First-principles data

According to r2SCAN, an In atom (bonded to 5 O; 3.70 Å from the defect) at interstitial H (charge -1; as a hydroxyl; nearest metals Ga at 2.4 Å, In at 2.5 Å, Zn at 2.6 Å, In at 2.6 Å and Ga at 3.5 Å) in a-InGaZnO4 cooled at a rate of 3 × 10¹² K/s (remark: not checked against measurements; a learned potential made the glass; metals trap two of the electrons, and in HSE06 such forms are almost never as stable as charge +1; includes a lasting rearrangement of the glass; without the cell's charged background, about 0.2 eV higher per unit of positive charge; with the core hole its sign may differ) has an In 1s binding energy shift in the initial-state approximation, relative to the In mean in the pristine film of 0.52 eV and a defect-induced initial-state shift in the In 1s binding energy of the same atom of 0.59 eV.